When the band of the antisymmetric C-H stretch of CH2 bonded to C and Ru (2 modes per cell) at the reacting site after the step O-H* + Ru(EtCp)(dmpd) → O-Ru(dmpd)* + EtCpH (dmpd = 2,4-dimethylpentadienyl) on SiO2(101) (α-cristobalite, 4.9 single silanols/nm²) (computational cell 1.6 nm² in area) is calculated with rev-vdW-DF2 (remark: such values missed their lab check in r2SCAN+rVV10; the product may have lower forms), the ω_harm (intensity-weighted mean) is 3064 cm⁻¹.